Simulation summary

| Formula | Space group | System | Theory | Mean distance to the closest neighbouring atom [Å] | d_avg (B site to first-shell neighbours) [Å] |
|---|---|---|---|---|---|
| monoclinic Zr2V2B3 | C2/m, #12 | in the Zr2V2C3 lattice | r2SCAN | 2.105 | 2.184 |